Calculated properties

Calculations on Ba2PtAl2(11-20) surface in R-3m, no. 166 (8.6 Å film) with HLE17 yield a near-Fermi-level density of states (DOS, window half-width ≈ 0.2 eV) of 0.900 states/eV per atom.